Calculated properties

Q: What does one-shot HSE06 on r2SCAN+rVV10 orbitals and geometries give for a free-standing (001) film of 6 cation layers cut from polar orthorhombic (Pca21) HfO2 (polar axis c, 1×2 cell, with 2 × (OH⁻ added on the positive face and H⁺ added on the negative face), doped with 1 Zr for Hf per 52 Å² cell, dopants in the outermost cation layer at the polarization's positive face) (remark: not checked against measurements; sensitive to the arrangement of H; the k-mesh can miss a band edge)?
A: The IE (positive polar face) is 7.67 eV, the IP on the negative side of the polarization is 6.57 eV, the electron affinity (EA) on the face with positive polarisation charge is 2.42 eV, the E_vac − E_CBM at the negative polar face is 1.32 eV and the calculated energy band gap (counting any surface states) is 5.25 eV.

Q: What does one-shot HSE06 on r2SCAN+rVV10 orbitals and geometries give for a free-standing (011) film of 8 cation layers cut from polar orthorhombic (Pca21) ZrO2 (polar axis c, with 1 × (F⁻ added on the positive face and H⁺ added on the negative face) per 38 Å² cell) (remark: this method missed its lab check; sensitive to the arrangement of H; the k-mesh can miss a band edge)?
A: The ionisation energy I from bulk Ev at the surface with positive bound charge is 9.24 eV and the IE from the bulk valence band edge (P⁻ face) is 6.86 eV.

Task: estimate the one-shot HSE06 on r2SCAN+rVV10 orbitals and geometries result for a vacuum-separated HfO2 (110) slab containing 8 cation layers and constructed from the monoclinic structure (space group P21/c) (2 O per face in a 38 Å² surface unit cell, each replaced with 2 F) (remark: this method missed its lab check; the k-mesh can miss a band edge).
Answer: ionisation energy from the bulk band edge (mean of both faces) 10.57 eV